V2InC (R-3m) by DFT (r2SCAN) → V_zz at the V nucleus 0.73 ×10²¹ V/m², asymmetry parameter η of the V EFG tensor 0.29, V quadrupolar coupling magnitude 0.918 MHz, highest NQR transition frequency for V 0.195 MHz, V_zz at the In nucleus -21.9 ×10²¹ V/m², asymmetry parameter η of the In EFG tensor 0.09
Hf4Mo2Ga3C3 (C2/c, No. 15) by DFT (r2SCAN) → V_zz at the Mo nucleus 1.05 ×10²¹ V/m², asymmetry parameter η of the Mo EFG tensor 0.69, Mo quadrupolar coupling magnitude 0.559 MHz, highest NQR transition frequency for Mo 0.156 MHz
SrAg3Ga3 (P2_1/m, No. 11) by DFT (r2SCAN) → V_zz at the Sr nucleus -1.23 ×10²¹ V/m², asymmetry parameter η of the Sr EFG tensor 0.94, Sr quadrupolar coupling magnitude 9.05 MHz, highest NQR transition frequency for Sr 1.39 MHz
NaSrScF6 (P-31c) by DFT (r2SCAN) → V_zz at the Na nucleus 0.47 ×10²¹ V/m², asymmetry parameter η of the Na EFG tensor 0.00, Na quadrupolar coupling magnitude 1.18 MHz, highest NQR transition frequency for Na 0.591 MHz, V_zz at the Sr nucleus -0.089 ×10²¹ V/m², asymmetry parameter η of the Sr EFG tensor 0.00
HfTa5Nb4 (P4/mmm, No. 123) by DFT (r2SCAN) → V_zz at the Hf nucleus -6.09 ×10²¹ V/m², asymmetry parameter η of the Hf EFG tensor 0.00, Hf quadrupolar coupling magnitude 496 MHz, highest NQR transition frequency for Hf 106 MHz
RhZn6 (Cmmm) by DFT (r2SCAN) → V_zz at the Rh nucleus 5.13 ×10²¹ V/m², asymmetry parameter η of the Rh EFG tensor 0.12
ZnNiFeO(PO4)2 (Pnma, No. 62) by r²SCAN+U → V_zz at the Zn nucleus 3.90 ×10²¹ V/m², asymmetry parameter η of the Zn EFG tensor 0.21, Zn quadrupolar coupling magnitude 11.5 MHz, highest NQR transition frequency for Zn 3.43 MHz, V_zz at the Ni nucleus 3.23 ×10²¹ V/m², asymmetry parameter η of the Ni EFG tensor 0.51
FeRh2 (Cmmm, No. 65) by DFT (r2SCAN) → V_zz at the Fe nucleus 0.28 ×10²¹ V/m², asymmetry parameter η of the Fe EFG tensor 0.21
Na2MnNpTe4 (P2/m, No. 10) by r²SCAN+rVV10 → V_zz at the Mn nucleus 2.19 ×10²¹ V/m², asymmetry parameter η of the Mn EFG tensor 0.40, Mn quadrupolar coupling magnitude 17.5 MHz, highest NQR transition frequency for Mn 5.10 MHz
Y6ZnSe3S2 (C2/m) by DFT (r2SCAN) → V_zz at the Zn nucleus 0.72 ×10²¹ V/m², asymmetry parameter η of the Zn EFG tensor 0.49, Zn quadrupolar coupling magnitude 2.11 MHz, highest NQR transition frequency for Zn 0.607 MHz, V_zz at the S nucleus 0.53 ×10²¹ V/m², asymmetry parameter η of the S EFG tensor 0.19
YFeIr (Imma, No. 74) by DFT (r2SCAN) → V_zz at the Y nucleus -1.52 ×10²¹ V/m², asymmetry parameter η of the Y EFG tensor 0.86, V_zz at the Fe nucleus -4.33 ×10²¹ V/m², asymmetry parameter η of the Fe EFG tensor 0.53
Y3Ir2Cu (Pnma, No. 62) by DFT (r2SCAN) → V_zz at the Cu nucleus 6.31 ×10²¹ V/m², asymmetry parameter η of the Cu EFG tensor 0.19, Cu quadrupolar coupling magnitude 33.6 MHz, highest NQR transition frequency for Cu 16.9 MHz
ordered Sr1.5Ca0.5PaP3 (C2/m, No. 12) by r²SCAN+rVV10 → V_zz at the Ca nucleus 1.11 ×10²¹ V/m², asymmetry parameter η of the Ca EFG tensor 0.02, Ca quadrupolar coupling magnitude 1.10 MHz, highest NQR transition frequency for Ca 0.235 MHz, V_zz at the Pa nucleus 7.48 ×10²¹ V/m², asymmetry parameter η of the Pa EFG tensor 0.15
LiSrScBr6 (P-31c, No. 163) by r²SCAN+rVV10 → V_zz at the Li nucleus 0.00 ×10²¹ V/m², V_zz at the Sr nucleus -0.55 ×10²¹ V/m², asymmetry parameter η of the Sr EFG tensor 0.00, Sr quadrupolar coupling magnitude 4.07 MHz, highest NQR transition frequency for Sr 0.678 MHz, V_zz at the Sc nucleus -0.084 ×10²¹ V/m²
CaMg3Zn3 (P2_1/m, No. 11) by DFT (r2SCAN) → V_zz at the Ca nucleus 1.14 ×10²¹ V/m², asymmetry parameter η of the Ca EFG tensor 0.28, Ca quadrupolar coupling magnitude 1.13 MHz, highest NQR transition frequency for Ca 0.240 MHz
CaYCu (I4mm) by DFT (r2SCAN) → V_zz at the Ca nucleus -1.53 ×10²¹ V/m², asymmetry parameter η of the Ca EFG tensor 0.00, Ca quadrupolar coupling magnitude 1.51 MHz, highest NQR transition frequency for Ca 0.324 MHz, V_zz at the Y nucleus 1.58 ×10²¹ V/m², asymmetry parameter η of the Y EFG tensor 0.00
IrCuGa3 (C2/m) by DFT (r2SCAN) → V_zz at the Cu nucleus -2.08 ×10²¹ V/m², asymmetry parameter η of the Cu EFG tensor 0.58, Cu quadrupolar coupling magnitude 11.1 MHz, highest NQR transition frequency for Cu 5.84 MHz
Hf4AlC2S (P-6m2, No. 187) by DFT (r2SCAN) → V_zz at the S nucleus 3.71 ×10²¹ V/m², asymmetry parameter η of the S EFG tensor 0.00, S quadrupolar coupling magnitude 6.23 MHz, highest NQR transition frequency for S 3.11 MHz
SrYMgIn (P4mm, No. 99) by DFT (r2SCAN) → V_zz at the Mg nucleus 0.83 ×10²¹ V/m², asymmetry parameter η of the Mg EFG tensor 0.00, Mg quadrupolar coupling magnitude 4.01 MHz, highest NQR transition frequency for Mg 1.20 MHz, V_zz at the In nucleus -6.95 ×10²¹ V/m², asymmetry parameter η of the In EFG tensor 0.00
GeTaTe6 (C2/m, No. 12) by r²SCAN+rVV10 → V_zz at the Ge nucleus -11.6 ×10²¹ V/m², asymmetry parameter η of the Ge EFG tensor 0.14, Ge quadrupolar coupling magnitude 55.0 MHz, highest NQR transition frequency for Ge 9.16 MHz, V_zz at the Ta nucleus -14.8 ×10²¹ V/m², asymmetry parameter η of the Ta EFG tensor 0.47
Sr2Ag2In (C2/m) by DFT (r2SCAN) → V_zz at the In nucleus 7.86 ×10²¹ V/m², asymmetry parameter η of the In EFG tensor 1, In quadrupolar coupling magnitude 147 MHz, highest NQR transition frequency for In 22.4 MHz
ZnFeSiO4 (Cmcm, No. 63) by r²SCAN+U → V_zz at the Si nucleus 0.78 ×10²¹ V/m², asymmetry parameter η of the Si EFG tensor 0.31
SrAl2C2 (P-3m1, No. 164) by DFT (r2SCAN) → V_zz at the Sr nucleus -9.64 ×10²¹ V/m², asymmetry parameter η of the Sr EFG tensor 0.00, Sr quadrupolar coupling magnitude 71.1 MHz, highest NQR transition frequency for Sr 11.8 MHz, V_zz at the Al nucleus 0.85 ×10²¹ V/m², asymmetry parameter η of the Al EFG tensor 0.00
Sc3AuN (Pm-3m) by DFT (r2SCAN) → V_zz at the Sc nucleus -6.88 ×10²¹ V/m², asymmetry parameter η of the Sc EFG tensor 0.00, Sc quadrupolar coupling magnitude 36.6 MHz, highest NQR transition frequency for Sc 7.84 MHz, V_zz at the Au nucleus 0.00 ×10²¹ V/m², V_zz at the N nucleus 0.00 ×10²¹ V/m²
Sc3CoGa (Fmmm, No. 69) by DFT (r2SCAN) → V_zz at the Co nucleus 0.79 ×10²¹ V/m², asymmetry parameter η of the Co EFG tensor 0.57, Co quadrupolar coupling magnitude 8.04 MHz, highest NQR transition frequency for Co 1.66 MHz, V_zz at the Ga nucleus -2.75 ×10²¹ V/m², asymmetry parameter η of the Ga EFG tensor 0.31
Li3Fe2HP4O14 (P-1, No. 2) by r²SCAN+U → V_zz at the Fe nucleus 16.2 ×10²¹ V/m², asymmetry parameter η of the Fe EFG tensor 0.53, V_zz at the H nucleus 0.57 ×10²¹ V/m², asymmetry parameter η of the H EFG tensor 0.76, H quadrupolar coupling magnitude 0.039 MHz, highest NQR transition frequency for H 0.037 MHz
CuRh2Se4 (C2/m, No. 12) by DFT (r2SCAN) → V_zz at the Cu nucleus -3.11 ×10²¹ V/m², asymmetry parameter η of the Cu EFG tensor 0.47, Cu quadrupolar coupling magnitude 16.5 MHz, highest NQR transition frequency for Cu 8.57 MHz, V_zz at the Rh nucleus 3.02 ×10²¹ V/m², asymmetry parameter η of the Rh EFG tensor 0.21
TlCuPaS4 (P21/m) by DFT (r2SCAN) → V_zz at the Tl nucleus -8.48 ×10²¹ V/m², asymmetry parameter η of the Tl EFG tensor 0.25, V_zz at the Cu nucleus -4.23 ×10²¹ V/m², asymmetry parameter η of the Cu EFG tensor 0.80, Cu quadrupolar coupling magnitude 22.5 MHz, highest NQR transition frequency for Cu 12.4 MHz
YPt7Sb2 (I4/mmm, No. 139) by DFT (r2SCAN) → V_zz at the Y nucleus -1.37 ×10²¹ V/m², asymmetry parameter η of the Y EFG tensor 0.00, V_zz at the Sb nucleus -1.59 ×10²¹ V/m², asymmetry parameter η of the Sb EFG tensor 0.00, Sb quadrupolar coupling magnitude 20.9 MHz, highest NQR transition frequency for Sb 6.27 MHz
Y3CAs (Cmcm, No. 63) by DFT (r2SCAN) → V_zz at the C nucleus -0.34 ×10²¹ V/m², asymmetry parameter η of the C EFG tensor 0.70, V_zz at the As nucleus -7.99 ×10²¹ V/m², asymmetry parameter η of the As EFG tensor 0.44, As quadrupolar coupling magnitude 60.1 MHz, highest NQR transition frequency for As 31.0 MHz
BaMn4Sb12 (Im-3, No. 204) by r²SCAN+rVV10 → V_zz at the Ba nucleus -1.91 ×10²¹ V/m², asymmetry parameter η of the Ba EFG tensor 0.90, Ba quadrupolar coupling magnitude 10.9 MHz, highest NQR transition frequency for Ba 6.13 MHz, V_zz at the Mn nucleus -0.33 ×10²¹ V/m², asymmetry parameter η of the Mn EFG tensor 0.99
K8AlSb4 (Fd-3m, No. 227) by r²SCAN+rVV10 → V_zz at the Al nucleus 0.00 ×10²¹ V/m², V_zz at the Sb nucleus 16.8 ×10²¹ V/m², asymmetry parameter η of the Sb EFG tensor 0.00, Sb quadrupolar coupling magnitude 220 MHz, highest NQR transition frequency for Sb 66.1 MHz